Relaxed structures from a DFT study of interstitial O near the interface of amorphous HfO2 on amorphous In2O3

They can include metastable forms and reference structures, such as a clean host or a free molecule. Learned potentials proposed many of the starting structures, and made any amorphous part.

A periodic cell (Hf40In52O159, charge +2), relaxed in r2SCAN:
251
Lattice="11 0 0 0 11 0 0 0 26.2338" pbc="T T T"
O 10.933 9.497 0.019
Hf 7.726 8.218 0.193
O 5.904 9.55 0.207
Hf 6.176 4.992 0.251
O 9.534 7.238 0.289
O 10.801 4.495 0.437
In 9.82 0.208 0.603
O 1.091 0.825 0.565
O 7.712 0.985 0.72
In 1.548 5.666 0.699
O 3.597 6.713 0.72
O 2.626 3.718 0.938
O 2.881 9.693 1.148
In 5.728 0.43 1.362
In 0.732 2.854 1.403
O 3.767 1.335 1.578
In 4.559 8.505 1.634
O 8.683 9.474 1.632
O 6.597 7.452 1.799
O 9.902 1.913 1.899
In 10.661 8.388 1.941
In 7.972 2.79 2.121
O 5.455 4.72 2.051
O 1.4 7.266 2.15
In 2.139 0.145 2.474
O 6.076 2.067 2.659
In 4.137 3.108 2.694
O 0.938 4.774 2.847
O 8.143 4.783 2.825
O 5.566 10.073 3.079
O 0.204 10.2 3.119
O 1.37 1.953 3.285
In 7.485 9.086 3.296
In 10.033 5.328 3.537
In 6.38 5.986 3.474
O 4.264 7.429 3.462
O 9.8 7.453 3.668
In 2.32 6.446 3.815
In 10.285 1.371 3.92
O 8.234 1.976 4.124
O 3.442 4.504 4.167
O 2.686 10.535 4.504
In 6.31 0.928 4.582
O 4.329 1.986 4.634
O 7.029 7.591 4.601
O 10.367 3.413 4.667
In 1.504 3.614 4.65
In 4.222 9.004 4.925
O 7.855 10.406 4.88
In 0.804 9.609 5.104
O 2.227 8.034 5.313
O 6.395 4.968 5.394
In 8.289 3.537 5.584
O 9.204 5.467 5.64
O 1.236 5.585 5.558
O 10.673 0.454 5.714
In 8.89 7.497 5.65
In 4.769 3.69 5.813
In 3.18 0.865 6.124
O 5.087 10.655 6.13
O 6.661 2.353 6.235
O 1.786 2.537 6.414
O 10.325 8.859 6.452
In 8.942 10.513 6.642
O 4.587 7.885 6.704
In 10.739 4.953 7.016
In 2.613 6.704 7.018
In 6.008 6.305 7.148
O 4.164 5.166 7.228
O 7.564 7.869 7.222
O 9.616 3.103 7.401
In 0.304 1.562 7.539
O 4.176 2.306 7.461
O 1.854 10.859 7.575
In 5.971 1.341 7.894
In 5.72 9.293 7.921
O 1.557 5.01 8.127
O 7.377 10.739 8.064
O 10.068 6.442 8.33
O 10.087 0.075 8.383
In 2.946 3.585 8.547
O 7.272 5.112 8.581
O 1.656 7.673 8.581
In 0.335 9.253 8.589
O 4.684 10.915 8.999
In 8.243 7.14 9.114
O 5.93 7.589 9.137
In 8.671 3.461 9.332
O 1.488 2.131 9.351
In 2.643 0.306 9.583
O 6.605 2.354 9.613
In 0.711 6.034 9.739
O 9.538 8.833 9.7
O 10.442 4.328 9.931
In 8.606 10.781 9.993
O 4.026 4.171 10.181
In 6.018 4.464 10.178
O 1.329 9.956 10.432
O 9.316 1.787 10.619
O 6.668 9.977 10.821
In 5.567 0.777 10.872
In 0.336 2.861 11.08
O 7.906 7.281 11.206
O 3.549 7.412 11.248
In 5.671 7.974 11.185
O 3.587 1.089 11.32
O 7.825 4.247 11.283
O 1.644 4.725 11.505
O 0.444 7.142 11.457
O 5.719 5.867 11.746
In 9.674 8.258 11.822
In 1.977 8.592 11.872
In 3.636 5.396 11.96
O 9.026 10.28 12.06
In 8.267 2.571 12.418
O 6.717 1.173 12.507
O 0.963 1.595 12.742
O 10.22 3.674 12.846
In 7.669 5.826 12.752
In 3.05 2.201 13.011
In 0.219 5.503 12.959
O 4.428 3.691 13.117
O 5.82 8.675 13.191
In 7.194 10.245 13.229
O 0.203 9.048 13.294
In 10.479 10.99 13.338
O 9.492 6.78 13.418
O 3.11 9.062 13.559
O 9.268 1.576 14.011
O 7.201 3.512 14.152
O 1.57 3.981 14.224
O 3.973 6.09 14.161
O 3.659 1.011 14.595
Hf 0.125 2.669 14.594
O 6.7 6.042 14.577
O 0.785 6.472 14.74
Hf 4.525 8.098 14.719
O 8.739 9.308 14.673
Hf 5.386 4.335 14.796
In 2.245 10.44 14.822
O 6.898 0.369 15.147
O 0.506 0.562 15.141
Hf 10.432 8.034 15.122
Hf 2.425 5.529 15.519
Hf 7.94 2.228 15.601
O 9.686 3.662 15.632
O 1.187 8.854 15.735
O 6.179 8.445 15.848
O 3.585 3.873 15.925
O 3.857 9.767 16.09
Hf 4.932 0.637 16.186
O 5.903 2.625 16.248
O 9.232 6.552 16.268
O 3.343 7.202 16.334
Hf 7.151 6.849 16.435
Hf 8.079 10.091 16.479
O 9.141 0.846 16.587
O 0.892 2.477 16.601
O 5.703 5.374 16.706
O 10.041 9.368 16.898
Hf 9.411 4.756 17.277
Hf 0.095 0.791 17.39
O 1.745 5.088 17.377
Hf 2.293 8.55 17.385
O 8.051 3.253 17.46
O 6.253 10.729 17.476
O 3.664 1.194 17.617
Hf 2.578 3.147 17.636
O 7.828 8.382 17.779
O 1.521 10.435 17.881
Hf 6.252 4.002 17.991
O 0.679 7.515 18.147
O 7.659 5.631 18.245
O 4.412 3.462 18.548
O 10.616 4.476 18.793
Hf 9.932 8.63 18.808
O 8.49 10.398 18.82
O 10.085 1.582 19.04
O 1.503 1.694 18.951
Hf 6.585 9.687 19.118
O 3.193 9.052 19.208
Hf 2.931 0.174 19.35
Hf 1.223 5.848 19.36
O 5.856 7.845 19.436
O 2.141 3.912 19.636
O 3.172 6.274 19.597
O 9.104 7.159 19.889
O 4.976 10.754 19.882
Hf 0.249 2.949 20.123
O 6.152 4.488 20.088
Hf 7.179 6.403 20.191
O 10.507 9.905 20.252
Hf 8.951 0.618 20.417
Hf 4.107 3.695 20.507
Hf 4.032 7.687 20.528
O 7.225 1.827 20.611
O 0.54 7.439 20.673
O 3.694 1.724 20.782
O 7.186 10.265 21.061
O 0.302 4.926 21.19
O 1.958 10.76 21.201
O 8.419 5.158 21.342
O 9.591 2.51 21.36
Hf 5.621 0.8 21.492
O 5.502 6.658 21.575
Hf 0.858 9.126 21.738
Hf 9.937 6.547 21.827
Hf 7.464 3.501 21.857
O 1.117 2.475 21.975
O 3.229 4.746 21.972
O 7.832 7.628 21.966
O 2.785 8.086 22.055
O 5.393 2.89 22.158
O 9.348 0.136 22.364
O 10.036 8.531 22.649
O 4.306 10.933 22.721
Hf 2.503 1.063 22.795
Hf 8.086 9.568 22.863
Hf 1.366 4.45 22.998
O 0.656 6.444 23.232
Hf 10.284 1.773 23.265
O 6.485 4.783 23.311
Hf 6.599 6.809 23.385
O 6.845 0.33 23.529
O 8.264 2.872 23.583
Hf 4.445 4.418 23.61
O 6.233 8.822 23.685
O 0.834 0.571 23.765
O 3.003 2.838 23.798
O 9.186 6.3 23.877
O 4.598 6.516 23.906
O 1.164 9.012 23.864
O 10.836 3.627 24.008
Hf 2.605 7.321 23.997
O 2.577 5.253 24.471
Hf 5.036 10.283 24.537
Hf 10.481 7.896 24.714
O 3.138 0.428 24.842
O 8.642 9.078 24.799
O 3.534 8.914 24.905
O 9.383 1.125 25.011
Hf 7.429 1.692 25.023
In 9.404 4.673 25.171
O 5.468 1.127 25.548
O 5.005 3.795 25.491
O 7.026 6.533 25.461
O 1.279 7.298 25.631
Hf 1.84 10.075 25.602
In 3.48 2.245 25.86
O 7.747 3.679 26.196
O 4.672 6.569 26.175

A periodic cell (Hf40In52O159, charge +2), relaxed in r2SCAN:
251
Lattice="11 0 0 0 11 0 0 0 26.2338" pbc="T T T"
O 10.936 9.428 0.022
O 1.219 1.872 0.084
Hf 7.789 8.212 0.206
O 5.878 9.527 0.22
Hf 5.725 5.282 0.309
O 9.511 7.127 0.333
In 9.702 0.165 0.528
O 10.843 4.751 0.545
In 2.02 5.722 0.475
O 1.08 0.508 0.601
O 4.106 6.423 0.579
O 7.652 0.991 0.698
O 2.948 9.303 0.887
O 2.647 3.835 1.243
In 5.725 0.391 1.407
In 4.679 8.216 1.523
O 8.728 9.532 1.575
O 3.74 1.306 1.657
In 0.598 3.114 1.708
O 6.71 7.473 1.846
O 9.875 1.816 1.86
In 7.984 2.935 2.049
In 0 8.656 2.041
O 2.171 9.333 2.124
O 5.591 4.677 2.181
O 1.157 6.76 2.245
In 10.072 5.835 2.326
O 8.218 4.967 2.576
In 2.15 0.342 2.694
O 6.156 2.059 2.683
In 4.164 3.203 2.716
O 5.732 10.14 3.196
In 7.669 9.122 3.328
O 0.039 4.314 3.351
O 0.19 10.287 3.414
O 1.206 1.993 3.501
In 6.6 6.036 3.456
O 4.325 7.566 3.501
O 9.707 7.655 3.451
In 10.083 1.083 3.875
In 2.42 6.643 3.94
O 8.478 2.4 4.129
O 3.323 4.669 4.134
In 6.404 1.06 4.54
O 4.296 2.247 4.608
O 2.822 10.694 4.598
O 7.195 7.638 4.673
O 8.178 10.695 4.673
In 1.446 3.802 4.753
In 4.418 9.216 4.919
O 6.507 5.075 5.357
O 2.395 8.192 5.416
In 9.161 7.361 5.547
In 1.032 9.847 5.45
In 8.27 3.721 5.709
O 1.318 5.742 5.693
O 10.629 0.558 5.799
In 4.786 3.908 5.796
O 9.457 5.369 5.816
O 5.226 0.007 6.033
In 3.247 1.097 6.111
O 6.673 2.482 6.166
O 10.436 8.832 6.432
O 1.692 2.703 6.497
In 8.973 10.409 6.631
O 4.829 8.233 6.756
In 6.172 6.559 6.977
O 4.358 5.452 7.131
In 2.739 6.822 7.089
O 7.872 7.85 7.225
In 10.859 4.98 7.305
O 4.225 2.512 7.418
O 9.673 3.064 7.353
O 1.905 10.935 7.388
In 0.27 1.527 7.58
In 5.973 1.352 7.739
O 7.425 10.782 7.996
O 1.775 5.094 8.223
In 5.839 9.324 8.293
O 10.148 10.917 8.408
O 7.437 5.044 8.517
O 10.327 6.658 8.492
In 2.902 3.476 8.65
In 0.17 8.937 8.646
O 1.868 7.77 8.696
O 4.594 0.006 8.862
In 8.327 7.022 9.148
O 6.04 7.389 9.129
In 8.692 3.385 9.295
O 1.479 2.031 9.379
In 2.558 0.15 9.511
O 6.606 2.311 9.517
O 10.559 4.263 9.694
O 9.437 8.795 9.815
In 0.938 6.033 9.869
In 6.055 4.502 10.046
In 8.61 10.755 9.971
O 4.077 4.103 10.195
O 1.239 9.88 10.436
O 6.531 9.858 10.422
O 9.329 1.74 10.602
In 5.537 0.74 10.735
In 0.302 2.865 11.071
O 7.842 4.178 11.216
In 5.7 7.84 11.199
O 3.556 0.938 11.26
O 7.9 7.174 11.252
O 3.551 7.336 11.282
O 1.646 4.687 11.517
O 0.439 7.12 11.535
O 5.737 5.752 11.755
In 9.622 8.214 11.896
In 1.986 8.569 11.878
In 3.664 5.317 11.985
O 8.9 10.24 12.078
O 6.69 1.032 12.383
In 8.196 2.498 12.372
O 0.945 1.599 12.731
O 10.178 3.67 12.79
In 7.691 5.689 12.779
In 3.068 2.061 12.929
In 0.209 5.482 13.026
O 5.78 8.686 13.144
O 4.346 3.62 13.154
O 0.14 9.052 13.31
In 10.434 10.99 13.291
In 7.157 10.216 13.351
O 9.472 6.736 13.471
O 3.07 9.063 13.566
O 9.221 1.567 13.978
O 7.145 3.47 14.077
O 3.971 6.055 14.181
O 1.464 4.032 14.267
O 3.626 0.981 14.59
Hf 0.084 2.656 14.594
O 6.718 5.981 14.595
Hf 4.475 8.09 14.724
O 8.69 9.284 14.72
Hf 5.334 4.314 14.806
O 0.777 6.508 14.771
In 2.195 10.431 14.842
O 0.452 0.552 15.113
O 6.857 0.385 15.152
Hf 10.415 8.039 15.154
Hf 2.392 5.52 15.546
Hf 7.904 2.248 15.589
O 9.628 3.665 15.609
O 1.157 8.858 15.749
O 6.135 8.422 15.818
O 3.534 3.853 15.935
O 3.832 9.761 16.084
Hf 4.883 0.625 16.197
O 5.868 2.637 16.226
O 9.222 6.559 16.307
O 3.31 7.206 16.329
Hf 7.121 6.841 16.434
Hf 8.055 10.114 16.511
O 9.096 0.877 16.576
O 0.838 2.449 16.597
O 5.651 5.375 16.707
O 10.035 9.456 16.926
Hf 9.373 4.747 17.286
Hf 0.045 0.751 17.395
O 1.695 5.068 17.389
Hf 2.238 8.533 17.399
O 8.001 3.254 17.45
O 6.208 10.716 17.473
O 3.63 1.193 17.621
Hf 2.526 3.122 17.645
O 7.816 8.386 17.754
O 1.518 10.433 17.869
Hf 6.202 4.007 17.996
O 7.619 5.624 18.242
O 0.624 7.5 18.154
O 4.358 3.462 18.553
O 10.568 4.447 18.808
Hf 9.86 8.606 18.786
O 8.427 10.399 18.82
O 10.044 1.544 19.045
O 1.458 1.673 18.952
Hf 6.531 9.675 19.124
O 3.153 9.035 19.207
Hf 2.894 0.159 19.365
Hf 1.177 5.812 19.377
O 5.823 7.827 19.372
O 3.134 6.226 19.581
O 2.088 3.883 19.656
O 9.04 7.166 19.913
O 4.937 10.74 19.894
Hf 0.201 2.912 20.138
O 6.104 4.464 20.086
Hf 7.123 6.386 20.217
O 10.464 9.863 20.225
Hf 8.899 0.594 20.432
Hf 4.05 3.694 20.518
Hf 4.015 7.644 20.49
O 7.181 1.798 20.616
O 0.499 7.362 20.682
O 3.647 1.718 20.787
O 7.151 10.225 21.072
O 0.255 4.868 21.222
O 1.911 10.738 21.195
O 8.392 5.113 21.314
O 9.555 2.462 21.366
Hf 5.585 0.782 21.517
O 5.47 6.634 21.525
Hf 0.808 9.081 21.677
Hf 9.88 6.495 21.84
Hf 7.425 3.477 21.86
O 1.048 2.424 22.015
O 3.162 4.722 22.019
O 7.779 7.561 22.013
O 2.761 8.038 22.003
O 5.346 2.868 22.168
O 9.316 0.086 22.367
O 9.997 8.469 22.63
O 4.248 10.923 22.724
Hf 2.458 1.029 22.818
Hf 8.05 9.512 22.87
Hf 1.298 4.378 23.041
Hf 10.227 1.732 23.285
O 6.453 4.751 23.311
O 0.618 6.383 23.272
Hf 6.459 6.788 23.408
O 6.761 0.338 23.534
O 8.233 2.817 23.548
Hf 4.42 4.345 23.624
O 6.207 8.825 23.682
O 0.797 0.481 23.798
O 2.95 2.79 23.809
O 1.116 8.933 23.752
O 9.174 6.247 23.923
O 4.532 6.392 23.936
Hf 2.633 7.252 23.921
O 10.769 3.59 24.081
Hf 5.032 10.316 24.54
O 2.483 5.179 24.563
Hf 10.484 7.777 24.7
O 3.538 8.878 24.766
O 8.68 9.024 24.799
O 3.111 0.37 24.883
O 9.293 1.097 24.987
Hf 7.34 1.766 25.067
In 9.338 4.64 25.257
Hf 1.794 9.936 25.389
O 6.843 6.631 25.503
O 5.401 1.148 25.591
O 4.843 3.823 25.562
O 1.367 7.395 25.62
In 3.345 2.238 25.932
O 7.66 3.696 26.162

A periodic cell (Hf40In52O159, charge +2), relaxed in r2SCAN:
251
Lattice="11 0 0 0 11 0 0 0 26.2338" pbc="T T T"
O 1.194 1.919 0.07
Hf 7.777 8.243 0.219
O 5.883 9.543 0.225
Hf 5.671 5.343 0.295
O 9.525 7.199 0.38
In 9.677 0.215 0.506
In 1.976 5.761 0.501
O 1.091 0.559 0.614
O 10.793 4.775 0.599
O 4.068 6.507 0.602
O 7.64 1.026 0.689
O 2.005 9.171 1.052
O 2.632 3.893 1.247
In 5.719 0.416 1.409
O 3.762 1.408 1.637
In 4.723 8.24 1.588
O 8.742 9.575 1.572
In 0.607 3.132 1.719
O 3.185 9.656 1.762
O 9.884 1.829 1.855
O 6.729 7.476 1.86
In 10.955 8.627 1.898
In 7.992 2.96 2.059
O 5.587 4.707 2.154
O 1.163 6.794 2.296
In 10.054 5.834 2.407
In 2.213 0.324 2.663
O 6.179 2.074 2.7
In 4.188 3.222 2.72
O 8.209 4.96 2.715
O 5.784 10.138 3.197
In 7.72 9.103 3.331
O 0.363 10.233 3.271
O 0.065 4.311 3.381
O 1.234 1.971 3.483
In 6.529 6.062 3.492
O 9.695 7.696 3.451
O 4.413 7.463 3.568
In 10.141 1.04 3.832
In 2.449 6.596 3.964
O 8.524 2.354 4.123
O 3.351 4.639 4.15
In 6.451 1.035 4.528
O 4.315 2.219 4.607
O 2.871 10.643 4.569
O 7.191 7.656 4.697
O 8.251 10.679 4.655
In 1.477 3.762 4.762
In 4.483 9.168 4.936
O 6.515 5.063 5.375
O 2.44 8.157 5.415
In 1.077 9.793 5.405
In 9.148 7.356 5.56
O 10.708 0.502 5.743
In 8.3 3.715 5.655
O 1.352 5.706 5.705
In 4.819 3.861 5.811
O 9.472 5.37 5.823
O 5.276 10.968 6.021
In 3.286 1.05 6.095
O 6.708 2.464 6.153
O 10.467 8.808 6.412
O 1.739 2.667 6.493
In 9.023 10.402 6.614
O 4.846 8.183 6.784
In 6.188 6.503 7.027
In 2.774 6.791 7.103
O 4.37 5.391 7.166
O 9.705 3.035 7.322
In 10.876 4.963 7.307
O 7.872 7.838 7.252
O 4.255 2.462 7.421
O 1.943 10.903 7.373
In 0.312 1.5 7.552
In 6.012 1.321 7.725
O 7.47 10.762 7.981
O 1.79 5.068 8.23
In 5.893 9.287 8.291
O 10.185 10.904 8.383
O 7.45 5.033 8.51
O 10.349 6.65 8.489
In 2.938 3.46 8.637
In 0.2 8.919 8.635
O 1.893 7.745 8.697
O 4.635 10.971 8.849
In 8.357 7.004 9.163
O 6.054 7.354 9.152
In 8.706 3.358 9.266
O 1.506 2.014 9.366
In 2.592 0.132 9.49
O 6.639 2.293 9.5
O 10.566 4.248 9.672
O 9.469 8.787 9.814
In 0.954 6.019 9.868
In 8.643 10.742 9.959
In 6.076 4.49 10.051
O 4.1 4.079 10.199
O 6.573 9.838 10.41
O 1.267 9.869 10.419
O 9.352 1.724 10.588
In 5.568 0.714 10.716
In 0.32 2.858 11.053
O 3.586 0.914 11.241
O 7.866 4.169 11.198
In 5.72 7.824 11.211
O 7.922 7.159 11.258
O 3.568 7.325 11.288
O 1.657 4.677 11.51
O 0.454 7.114 11.533
O 5.755 5.735 11.767
In 9.637 8.21 11.899
In 2.001 8.564 11.872
In 3.675 5.308 11.979
O 8.913 10.237 12.074
O 6.7 1.03 12.373
In 8.211 2.491 12.354
O 0.963 1.601 12.723
O 10.191 3.669 12.773
In 7.712 5.667 12.787
In 3.092 2.042 12.899
In 0.221 5.482 13.024
O 5.786 8.694 13.14
O 4.342 3.618 13.156
O 0.15 9.055 13.306
In 7.169 10.218 13.35
In 10.443 10.992 13.287
O 9.485 6.733 13.474
O 3.075 9.07 13.562
O 9.227 1.571 13.968
O 7.155 3.486 14.055
O 3.982 6.062 14.181
O 1.459 4.051 14.27
O 3.631 0.982 14.578
Hf 0.091 2.663 14.585
O 6.731 5.989 14.597
Hf 4.478 8.1 14.723
O 8.698 9.292 14.721
Hf 5.336 4.327 14.8
O 0.788 6.526 14.765
In 2.197 10.438 14.837
O 6.86 0.396 15.144
O 0.456 0.561 15.108
Hf 10.421 8.046 15.155
Hf 2.397 5.534 15.544
Hf 7.906 2.26 15.574
O 9.63 3.675 15.595
O 6.137 8.436 15.813
O 1.158 8.873 15.752
O 3.534 3.864 15.932
O 3.832 9.773 16.083
Hf 4.881 0.642 16.19
O 5.868 2.652 16.208
O 9.225 6.575 16.304
O 3.312 7.221 16.326
Hf 7.122 6.855 16.432
Hf 8.055 10.128 16.51
O 9.094 0.894 16.568
O 0.838 2.459 16.59
O 5.647 5.39 16.703
O 10.036 9.481 16.932
Hf 9.37 4.758 17.272
Hf 0.041 0.762 17.391
O 7.995 3.27 17.435
O 1.697 5.083 17.384
Hf 2.242 8.548 17.401
O 6.203 10.734 17.465
O 3.624 1.207 17.612
Hf 2.524 3.135 17.638
O 7.813 8.402 17.753
O 1.519 10.447 17.868
Hf 6.199 4.023 17.991
O 0.621 7.516 18.142
O 7.617 5.638 18.238
O 4.357 3.471 18.55
O 10.565 4.464 18.791
Hf 9.861 8.626 18.788
O 8.415 10.42 18.816
O 1.451 1.688 18.948
O 10.036 1.565 19.036
Hf 6.517 9.697 19.119
O 3.143 9.051 19.218
Hf 2.885 0.176 19.365
Hf 1.172 5.831 19.366
O 5.811 7.851 19.381
O 2.083 3.899 19.647
O 3.127 6.246 19.583
O 9.03 7.189 19.912
O 4.926 10.77 19.891
Hf 0.192 2.934 20.126
O 6.096 4.487 20.079
Hf 7.112 6.41 20.213
O 10.458 9.892 20.219
Hf 8.885 0.621 20.422
Hf 4.04 3.716 20.511
Hf 4.005 7.659 20.507
O 7.164 1.824 20.615
O 0.491 7.394 20.662
O 3.628 1.741 20.796
O 7.132 10.256 21.058
O 0.242 4.894 21.2
O 1.9 10.762 21.194
O 8.379 5.141 21.314
O 9.541 2.492 21.352
Hf 5.571 0.805 21.524
O 5.459 6.641 21.53
Hf 0.802 9.102 21.67
Hf 9.87 6.522 21.829
Hf 7.405 3.508 21.853
O 1.031 2.457 22.008
O 3.15 4.752 22.006
O 7.761 7.593 22.007
O 2.766 8.059 22.03
O 5.331 2.897 22.164
O 9.294 0.118 22.359
O 9.98 8.505 22.615
O 4.223 10.946 22.732
Hf 2.449 1.072 22.805
Hf 8.011 9.551 22.855
Hf 1.285 4.422 23.029
O 0.602 6.412 23.232
Hf 10.206 1.771 23.27
O 6.435 4.786 23.308
Hf 6.454 6.826 23.413
O 6.74 0.364 23.522
O 8.216 2.852 23.538
Hf 4.403 4.392 23.611
O 6.128 8.859 23.631
O 1.109 8.948 23.742
O 0.784 0.515 23.789
O 2.937 2.83 23.801
O 9.154 6.269 23.927
O 4.523 6.435 23.965
Hf 2.611 7.295 23.96
O 10.761 3.624 24.079
O 2.471 5.219 24.554
Hf 4.996 10.336 24.554
Hf 10.447 7.819 24.67
O 8.578 8.998 24.76
O 3.097 0.421 24.888
O 3.474 8.917 24.906
O 9.267 1.134 24.965
Hf 7.319 1.805 25.061
In 9.335 4.665 25.266
Hf 1.721 10.031 25.358
O 6.835 6.662 25.511
O 5.394 1.163 25.585
O 4.827 3.862 25.552
O 1.258 7.341 25.596
In 3.328 2.296 25.925
O 10.811 9.5 26.094
O 7.663 3.724 26.177

A periodic cell (Hf40In52O159, charge +2), relaxed in r2SCAN:
251
Lattice="11 0 0 0 11 0 0 0 26.2338" pbc="T T T"
O 1.19 1.98 0.005
O 10.933 9.475 0.044
Hf 7.741 8.203 0.201
O 5.817 9.533 0.214
Hf 5.57 5.489 0.341
O 9.504 7.179 0.348
In 9.674 0.159 0.536
O 1.011 0.62 0.516
In 1.936 5.755 0.526
O 10.773 4.776 0.643
O 3.975 6.592 0.629
O 7.647 0.961 0.692
O 2.849 9.808 1.148
O 2.616 3.889 1.27
In 5.715 0.405 1.383
O 3.755 1.378 1.619
O 8.655 9.518 1.556
In 0.597 3.112 1.702
O 6.587 7.348 1.736
In 4.587 8.36 1.653
O 9.862 1.822 1.849
O 2.27 8.623 1.894
In 7.972 2.946 2.048
In 10.997 8.532 1.971
O 5.537 4.684 2.148
O 1.065 6.587 2.386
In 10.005 5.748 2.51
In 2.183 0.264 2.586
O 6.169 2.028 2.69
In 4.162 3.196 2.713
O 8.142 4.925 2.8
O 5.619 9.964 3.055
O 0.301 10.257 3.244
In 7.651 9.117 3.304
O 1.284 1.944 3.437
O 10.899 4.124 3.45
In 6.432 6.073 3.487
O 9.671 7.668 3.454
O 4.412 7.422 3.602
In 10.172 1.113 3.819
In 2.454 6.599 3.969
O 8.464 2.316 4.139
O 3.33 4.621 4.161
O 2.857 10.61 4.493
In 6.462 1.106 4.561
O 4.338 2.216 4.6
In 1.451 3.758 4.738
O 7.148 7.674 4.654
O 8.141 10.66 4.657
In 4.468 9.147 4.954
O 6.465 5.088 5.386
O 2.414 8.155 5.427
In 1.048 9.796 5.371
In 8.273 3.752 5.611
In 9.084 7.386 5.553
O 10.668 0.512 5.72
O 1.321 5.697 5.688
In 4.783 3.865 5.817
O 9.432 5.404 5.804
In 3.261 1.039 6.037
O 5.259 10.967 5.975
O 6.693 2.507 6.193
O 1.725 2.643 6.448
O 10.429 8.823 6.391
In 8.992 10.424 6.591
O 4.821 8.168 6.802
In 6.146 6.473 7.073
In 2.739 6.785 7.106
O 4.322 5.368 7.199
O 9.697 3.059 7.303
In 10.848 4.979 7.273
O 7.818 7.839 7.252
O 1.926 10.896 7.327
O 4.215 2.438 7.406
In 0.297 1.509 7.533
In 5.979 1.323 7.73
O 7.448 10.773 7.97
O 1.75 5.055 8.219
In 5.897 9.275 8.291
O 10.168 10.912 8.364
O 7.423 5.033 8.521
O 10.317 6.646 8.475
In 2.931 3.47 8.63
In 0.18 8.926 8.619
O 1.857 7.733 8.697
O 4.625 10.956 8.839
In 8.337 7.005 9.165
O 6.035 7.347 9.167
O 1.494 2.014 9.344
In 8.693 3.359 9.257
In 2.583 0.136 9.463
O 6.617 2.289 9.506
O 10.542 4.247 9.691
O 9.456 8.789 9.806
In 0.915 6.007 9.863
In 8.635 10.745 9.955
In 6.063 4.471 10.074
O 4.082 4.077 10.203
O 6.57 9.834 10.401
O 1.264 9.871 10.398
O 9.338 1.724 10.579
In 5.558 0.702 10.717
In 0.311 2.852 11.054
O 3.575 0.913 11.227
O 7.859 4.163 11.204
In 5.709 7.817 11.221
O 7.914 7.159 11.261
O 3.561 7.323 11.29
O 1.645 4.677 11.509
O 0.444 7.115 11.527
O 5.745 5.729 11.779
In 9.63 8.21 11.899
In 1.993 8.566 11.861
In 3.661 5.306 11.986
O 8.911 10.237 12.072
O 6.695 1.023 12.372
In 8.207 2.485 12.36
O 0.96 1.598 12.722
O 10.187 3.664 12.782
In 7.709 5.664 12.791
In 3.091 2.032 12.898
In 0.216 5.48 13.028
O 5.782 8.694 13.143
O 4.336 3.613 13.159
O 0.151 9.051 13.305
In 10.434 10.983 13.303
In 7.169 10.216 13.355
O 9.481 6.731 13.475
O 3.071 9.063 13.557
O 9.225 1.566 13.974
O 7.151 3.472 14.063
O 3.978 6.057 14.188
O 1.459 4.05 14.274
O 3.635 0.976 14.579
Hf 0.093 2.66 14.588
O 6.731 5.977 14.602
Hf 4.473 8.097 14.728
O 8.703 9.296 14.718
Hf 5.334 4.318 14.806
O 0.785 6.52 14.771
In 2.199 10.432 14.837
O 0.461 0.56 15.112
O 6.863 0.391 15.15
Hf 10.422 8.042 15.16
Hf 7.909 2.255 15.584
O 9.633 3.667 15.607
Hf 2.395 5.529 15.553
O 6.14 8.426 15.81
O 1.161 8.869 15.757
O 3.536 3.86 15.941
O 3.834 9.767 16.083
Hf 4.884 0.634 16.197
O 5.87 2.646 16.219
O 9.225 6.564 16.31
O 3.31 7.218 16.333
Hf 7.122 6.845 16.438
Hf 8.057 10.12 16.515
O 9.101 0.884 16.574
O 0.846 2.458 16.597
O 5.65 5.381 16.71
O 10.032 9.454 16.928
Hf 9.375 4.75 17.286
Hf 0.05 0.766 17.399
O 8 3.263 17.446
O 1.7 5.079 17.396
Hf 2.241 8.545 17.41
O 6.207 10.725 17.471
O 3.63 1.2 17.621
Hf 2.53 3.134 17.653
O 7.809 8.394 17.758
O 1.517 10.444 17.879
Hf 6.202 4.014 18.001
O 7.62 5.631 18.246
O 0.626 7.512 18.158
O 4.361 3.464 18.567
O 10.569 4.457 18.809
Hf 9.862 8.618 18.795
O 8.428 10.41 18.819
O 10.049 1.559 19.046
O 1.463 1.689 18.957
Hf 6.528 9.69 19.129
O 3.153 9.052 19.22
Hf 2.895 0.173 19.377
Hf 1.177 5.828 19.384
O 5.817 7.846 19.395
O 3.128 6.253 19.59
O 2.092 3.9 19.666
O 9.039 7.179 19.917
O 4.94 10.762 19.903
Hf 0.204 2.928 20.144
O 6.104 4.478 20.09
Hf 7.12 6.401 20.22
O 10.464 9.879 20.23
Hf 8.906 0.605 20.434
Hf 4.052 3.706 20.533
Hf 4.005 7.663 20.516
O 7.184 1.808 20.617
O 0.499 7.385 20.686
O 3.632 1.732 20.809
O 7.157 10.237 21.069
O 0.256 4.888 21.225
O 1.904 10.753 21.203
O 8.393 5.13 21.317
O 9.562 2.474 21.365
Hf 5.597 0.79 21.538
O 5.456 6.639 21.536
Hf 0.803 9.097 21.693
Hf 9.88 6.512 21.846
Hf 7.425 3.49 21.857
O 1.046 2.444 22.029
O 3.171 4.748 22.032
O 7.771 7.58 22.014
O 2.762 8.055 22.044
O 5.349 2.871 22.172
O 9.323 0.102 22.371
O 9.985 8.488 22.631
O 4.235 10.928 22.729
Hf 2.474 1.062 22.809
Hf 8.037 9.537 22.877
Hf 1.3 4.411 23.052
Hf 10.226 1.756 23.293
O 6.447 4.766 23.287
O 0.621 6.411 23.271
Hf 6.455 6.803 23.401
O 6.754 0.34 23.515
O 8.239 2.817 23.535
Hf 4.428 4.374 23.641
O 6.181 8.837 23.684
O 0.821 0.486 23.809
O 2.962 2.824 23.807
O 1.092 8.947 23.776
O 9.183 6.26 23.93
O 4.531 6.418 23.996
Hf 2.613 7.284 23.975
O 10.767 3.62 24.09
O 2.463 5.209 24.588
Hf 5.016 10.334 24.555
Hf 10.456 7.803 24.706
O 3.477 8.925 24.843
O 8.651 9.034 24.803
O 3.126 0.427 24.902
O 9.299 1.083 24.977
Hf 7.361 1.784 25.075
In 9.346 4.67 25.287
Hf 1.75 10.043 25.363
O 6.862 6.604 25.465
O 5.418 1.187 25.567
O 4.829 3.921 25.598
O 1.302 7.397 25.655
In 3.346 2.315 25.927
O 7.759 3.63 26.184
